First-principles data

Ta at the Σ13 (431)[-111] symmetric tilt grain boundary in fcc Cu, substituting for Cu, 1.02 solute atoms per nm² by DFT-r2SCAN -> shortest tantalum-copper distance 2.57 Å, Bader charge on the tantalum solute 1.24 e, increase in normal expansion over the pure, solute-free grain boundary 0.04 Å